Computed values

With r2SCAN meta-GGA, we obtain for the (101) B27-TiB surface (Ti-terminated, with Ti and B beneath) a directionally averaged tensile surface stress of 2.1 N/m.
With r2SCAN with HSE06 band edges, we obtain for aluminum incorporated on the beryllium sublattice in orthorhombic BeCdS₂ (space group Pna2₁, orthorhombic) (remark: further charges may be stable) an E(-/+) - E_VBM of 3.52 eV and an E_CBM - E(-/+) of 0.08 eV.
With r2SCAN+rVV10, we obtain for the (10-11) surface of Ag3BiTe3 (space group R-3) (ending in Te over Ag) a surface energy γ of 0.38 J/m^2.
With r2SCAN meta-GGA, we obtain for the (101) surface of BaCaO2 (space group Pnma) (ending in Ba over O and Ba) a surface energy γ of 1.11 J/m^2.
With DD-RSH-CAM, we obtain for carbon incorporated on the oxygen sublattice in B4 ZnO an E(3+/4+) - E_VBM of 1.70 eV, an E_CBM - E(3+/4+) of 2.23 eV, an E(0/+) - E_VBM of 2.48 eV, an E_CBM - E(0/+) of 1.45 eV, an E(-/0) - E_VBM of 3.37 eV and an E_CBM - E(-/0) of 0.55 eV.
With r2SCAN+rVV10, we obtain for the (100) tetragonal NH₄K₅Zn₄Sn₅S₁₇ surface (space group I4̄m2, tetragonal) (S-terminated, with 2 K, Sn and ZnS₅ beneath) a surface relaxation Δz of the outer S atoms (relative to the slab center, outward positive) of 0.08 angstrom.
Calculations on the (0001) hexagonal Ag₃F₄ surface (space group P6₃/m, hexagonal) (Ag₃F₄-terminated, with Ag₃F₄ beneath) with r2SCAN meta-GGA yield a directionally averaged tensile surface stress of 1.2 N/m.
Calculations on orthorhombic LaPS (space group Pnma, orthorhombic) with r2SCAN with HSE06 band edges yield a depth of the n-type pinning level below EC of -1.04 eV.
With r2SCAN+rVV10, we obtain for the (0001) rhombohedral Zr₇Cs₃BCl₂₀ surface (space group R3̄c, rhombohedral) (Cl-terminated, with ZrCl₇ (out of ZrCl₁₂) and 3 Zr beneath, from the bulk band edges) an electron affinity of 4.47 eV.
Calculations on the (010) monoclinic CaBa₃Sb₂O₉ surface (space group C2/c, monoclinic) (terminated by Ba₂O₂ (out of Ba₂Sb₂O₂), with 2 O, 2 Sb (out of Ba₂Sb₂O₂) and 4 O beneath) with r2SCAN meta-GGA yield an occupied surface-state level above the bulk VBM of 0.58 eV, an energy of the lowest unoccupied surface state below the CBM of 0.48 eV and a directionally averaged tensile surface stress of 0.9 N/m.
With r2SCAN with HSE06 band edges, we obtain for terbium incorporated on the calcium sublattice in triclinic CaGe₂O₅ (space group P1̄, triclinic) (remark: 4f levels left out) an E(0/+) - E_VBM of 4.58 eV and an E_CBM - E(0/+) of 0.04 eV.
Calculations on a neutral vacancy on the tellurium sublattice in tetragonal Zr₃Te (space group P4₂/n, tetragonal) (tellurium-rich environment) with r2SCAN meta-GGA yield an E_f of 4.15 eV.